Calculated properties

amorphous Ge21Se79 (at.%); r2SCAN with HSE06's shift (remark: a learned potential made the glass); refractive index n at λ = 1550 nm: 2.457
amorphous Ga2O3-In2O3-ZnO (molar ratio 25.6:24.8:49.6); r2SCAN+rVV10 (remark: a learned potential made the glass); constant-volume specific heat (harmonic approximation, 100 K): 0.197 J/g·K; constant-volume specific heat (harmonic approximation, 150 K): 0.284 J/g·K; constant-volume specific heat (harmonic approximation, 200 K): 0.350 J/g·K; constant-volume specific heat (harmonic approximation, 250 K): 0.399 J/g·K; constant-volume specific heat (harmonic approximation, 300 K): 0.434 J/g·K; constant-volume specific heat (harmonic approximation, 400 K): 0.479 J/g·K
amorphous C72Si21H7 at 1.979 g/cm³; r2SCAN+rVV10 (remark: a learned potential made the glass); κ_min (Cahill-Pohl, 300 K): 1.5 W/m·K; Cahill–Pohl κ_min(T → ∞): 2.1 W/m·K; longitudinal sound velocity: 9.38 km/s; shear wave speed: 5.42 km/s
amorphous Ge26Sb29Te24Se21 (at.%); r2SCAN+rVV10 (remark: a learned potential made the glass; its conductivities tend to be high); κ_min (Cahill-Pohl, 300 K): 0.29 W/m·K; Cahill–Pohl κ_min(T → ∞): 0.30 W/m·K; longitudinal sound velocity: 2.51 km/s; shear wave speed: 1.38 km/s